With r2SCAN+rVV10, we obtain for zinc blende GaN co-doped with 8.33% Zn and 4.17% Nb on the cation sites (fully relaxed, single Ga₄₂Zn₄Nb₂N₄₈ SQS) (remark: not checked against measurements) a lattice constant a of 4.514 Å.

With r2SCAN meta-GGA, we obtain for B1-phase GaN with Mg occupying 12.5% and Ti occupying 12.5% of cation sites (fully relaxed, single Ga₃₆Mg₆Ti₆N₄₈ SQS) (remark: not checked against measurements) a lattice constant a of 4.239 Å.

With r2SCAN meta-GGA, we obtain for ZrO₂ (polar orthorhombic Pca2₁) doped with Mg on 3.12% of the cation sublattice and charge-balanced by vacancies on 1.56% of O sites ((111) film, equibiaxial strain +2%, one SQS realization, cell contents Zr₃₁MgO₆₃) (remark: not checked against measurements) a lattice constant a of 5.331 Å, a cell length b of 5.113 Å and a c-axis length of 5.134 Å.

With HSE06 hybrid DFT, we obtain for Pca21-phase ZrO₂ doped with 6.25% Y and 3.12% Si (cation-site basis) and containing 1.56% compensating O vacancies (O-site basis) (fully relaxed, single Zr₂₉Y₂SiO₆₃ SQS) (remark: not checked against measurements) a lattice constant a of 5.271 Å, a cell length b of 5.075 Å and a c-axis length of 5.102 Å.

Calculations on Nb/N co-substituted polar orthorhombic HfO₂, Nb at 12.5% of the cation sublattice and N at 6.25% of the anion sublattice (fully relaxed, single Hf₂₈Nb₄O₆₀N₄ SQS) with DFT-LDA (remark: not checked against measurements) yield a lattice constant a of 5.173 Å, a cell length b of 4.960 Å and a c-axis length of 4.991 Å.

Calculations on Rh₃P₂ (space group P-4m2) with r2SCAN meta-GGA (remark: the lattice has imaginary phonons at 295 K in one or more functionals) yield an a of 3.345 Å and a unit cell dimension c of 6.204 Å.

Calculations on a rutile TiO₂ supercell (8 formula units) with 2 V substituting for Ti and 2 N for O (most stable ordering identified (P1), optimized at zero stress, undistorted rutile axes labeled so that a ≤ b) with GGA-PBEsol (remark: not checked against measurements) yield an a of 4.602 Å, a unit-cell dimension b of 4.611 Å, a cell length c of 2.930 Å, a cell volume divided by the number of formula units of 31.08 Å³ and a maximum deviation of the cell angles from 90° of 0.4 °.

Calculations on indium-doped wurtzite Al₀.₇₅Sc₀.₂₅N (2.08% of cation sites) (fully relaxed, single Al₃₅Sc₁₂InN₄₈ SQS) with r2SCAN+rVV10 (remark: not checked against measurements) yield a lattice constant a of 3.226 Å and a c-axis length of 5.024 Å.

Calculations on layered hexagonal (held flat) AlN with Sc on 33.3% of the cation sites (clamped to the wurtzite phase's (0001) plane at +1% biaxial strain, one quasi-random Al32Sc16N48 cell) with DFT-LDA (remark: not checked against measurements) yield a lattice constant a of 3.278 Å and a c-axis length of 4.366 Å.

With r2SCAN meta-GGA, we obtain for zinc blende GaN co-doped with 25% Ca and 25% Zr on the cation sites (fully relaxed, single Ga₂₄Ca₁₂Zr₁₂N₄₈ SQS) (remark: not checked against measurements) a lattice constant a of 4.812 Å.

Calculations on polar orthorhombic (Pca21) Hf0.5Zr0.5O2 with Cd on 9.38% of the cation sites and compensating vacancies on 4.69% of the O sites (stress-free, one quasi-random Zr15Hf14Cd3O61 cell) with r2SCAN+rVV10 (remark: not checked against measurements; the polar phase is strongly distorted; a more distorted form of the stress-free polar phase is lower) yield a lattice constant a of 5.221 Å, a cell length b of 5.084 Å and a c-axis length of 5.105 Å.

With DFT-LDA, we obtain for Hf-substituted perovskite CaTiO₃ (1 Hf on Ti sites per 8 formula units) (stress-free, space group P1, pseudocubic axes a ≤ b ≤ c) (remark: not checked against measurements) an a of 3.780 Å, a unit-cell dimension b of 3.795 Å, a cell length c of 3.798 Å, a cell volume divided by the number of formula units of 54.46 Å³, a mean octahedron–anion–octahedron bond angle of 151.7 ° and a maximum deviation of the cell angles from 90° of 1.4 °.

With r2SCAN+rVV10, we obtain for perovskite LaLuO3 ((001) film at -2% biaxial strain, space group P21/m, pseudocubic axes a ≤ b) (remark: not checked against measurements) an a of 4.067 Å, a unit-cell dimension b of 4.067 Å, a cell length c of 4.225 Å, a cell volume divided by the number of formula units of 69.85 Å³, a mean octahedron–anion–octahedron bond angle of 143.0 ° and a maximum deviation of the cell angles from 90° of 1.6 °.

Calculations on polar orthorhombic (Pca21) ZrO2 with N on 1.56% of the anion sites and F on 1.56% of the anion sites (stress-free, Zr32O62NF cell) with DFT-LDA (remark: not checked against measurements) yield a lattice constant a of 5.214 Å, a cell length b of 5.020 Å and a c-axis length of 5.039 Å.

With r2SCAN+rVV10, we obtain for B-Lu co-doped h-BN-like AlN (8.33% B, 8.33% Lu of cation sites), constrained to be planar (fully relaxed, single Al₄₀B₄Lu₄N₄₈ SQS) (remark: not checked against measurements) a lattice constant a of 3.289 Å and a c-axis length of 4.276 Å.

With r2SCAN+rVV10, we obtain for TiO₂:Ba (rutile, 2 Ba_Ti + 2 V_O in 8 f.u.) (most stable ordering identified (C2), optimized at zero stress, undistorted rutile axes labeled so that a ≤ b) (remark: not checked against measurements; the rutile cell is probably only metastable; the rutile cell is partly reconstructed; functionals give different space groups; the structure is a saddle, not a minimum) an a of 4.585 Å, a unit-cell dimension b of 4.951 Å, a cell length c of 3.394 Å, a cell volume divided by the number of formula units of 37.19 Å³ and a maximum deviation of the cell angles from 90° of 15.2 °.

With DFT-LDA, we obtain for layered hexagonal (held flat) Al0.75Sc0.25N with La on 8.33% of the cation sites (clamped to the wurtzite phase's (0001) plane at +3% biaxial strain, one quasi-random Al32Sc12La4N48 cell) (remark: not checked against measurements) a lattice constant a of 3.370 Å and a c-axis length of 4.447 Å.

Calculations on wurtzite AlN with B on 16.7% of the cation sites ((0001) film at +3% biaxial strain, one quasi-random Al40B8N48 cell) with r2SCAN meta-GGA (remark: not checked against measurements) yield a lattice constant a of 3.112 Å and a c-axis length of 4.767 Å.

With HSE06 hybrid DFT, we obtain for HfO₂ (polar orthorhombic Pca2₁) doped with Er on 18.8% of the cation sublattice and charge-balanced by vacancies on 4.69% of O sites (fully relaxed, single Hf₂₆Er₆O₆₁ SQS) (remark: not checked against measurements; the polar phase is strongly distorted) a lattice constant a of 5.219 Å, a cell length b of 5.107 Å and a c-axis length of 5.131 Å.

Calculations on wurtzite Al₀.₆₇Sc₀.₃₃N alloyed with Ca and Si at 4.17% and 4.17% of the cation sites, respectively (fully relaxed, single Al₂₈Sc₁₆Si₂Ca₂N₄₈ SQS) with HSE06 hybrid DFT (remark: not checked against measurements) yield a lattice constant a of 3.279 Å and a c-axis length of 5.035 Å.

Calculations on Sr₃Tl₅ (space group Cmcm) (lattice parameters b < a < c) with r2SCAN meta-GGA yield an a of 10.673 Å, a unit cell dimension b of 8.683 Å and a unit cell dimension c of 11.168 Å.

Calculations on layered hexagonal (held flat) AlN with Ca on 33.3% of the cation sites and Ta on 16.7% of the cation sites (stress-free, one quasi-random Al24Ca16Ta8N48 cell) with GGA-PBEsol (remark: not checked against measurements) yield a lattice constant a of 3.641 Å and a c-axis length of 4.359 Å.

Calculations on B1-phase GaN with Li occupying 2.08% and Zr occupying 4.17% of cation sites (fully relaxed, single Ga₄₅Zr₂LiN₄₈ SQS) with DFT-LDA (remark: not checked against measurements) yield a lattice constant a of 4.205 Å.

With GGA-PBEsol, we obtain for wurtzite GaN alloyed with Mg and Si at 25% and 25% of the cation sites, respectively (fully relaxed, single Ga₂₄Mg₁₂Si₁₂N₄₈ SQS) (remark: not checked against measurements) a lattice constant a of 3.167 Å and a c-axis length of 5.102 Å.